Calculated properties

Co4PtNi in P-6m2 was studied in PBEsol+DMFT, where its largest lasting moment of a d shell in the paramagnet equals 1.072 μB, its largest instantaneous moment of a d shell equals 1.716 μB and its mass enhancement of the quasiparticles equals 2.532.